Simulation summary

When ordered Ta1.5Nb1.5Ir (Pmm2) is calculated with r2SCAN, the spectral reflectance R(λ) at 450 nm is 65 %, the spectral reflectance R(λ) at 550 nm is 63 %, the spectral reflectance R(λ) at 633 nm is 64 % and the spectral reflectance R(λ) at 650 nm is 63 %.